Calculated properties

HSE06 ΔSCF on r2SCAN+rVV10 geometries gives a C atom (bonded to 3 F and C; C-F 1.33 to 1.37 Å, C-C 1.53 Å) of intact adsorbed hexafluoroacetylacetone (enol) on hydroxyl-covered monoclinic HfO2(001) with a bridging OH density of 7.6 × 10¹⁴ cm⁻² (adsorption density 0.95 nm⁻²) (remark: not checked against measurements; at best metastable, as a reacted form is lower) a core-level C 1s binding-energy shift (relative to C bonded to 3 F and C in gaseous Hhfac, 1.34, 1.34, 1.34 and 1.52 Å from its heavy neighbours) of -1.82 eV.
HSE06 ΔSCF on r2SCAN+rVV10 geometries gives a C atom (in a molecule with no bond to the surface; bonded to 3 H and N) of intact adsorbed MeNH2 on a-SiO2 with OH coverage of 4.1 nm⁻² (adsorption density 0.69 nm⁻²) (remark: not checked against measurements; one small patch, and a learned potential made the glass; the surface is metastable, as it has a lower form) a core-level C 1s binding-energy shift (relative to C bonded to 3 H and N in gaseous MeNH2) of 0.14 eV.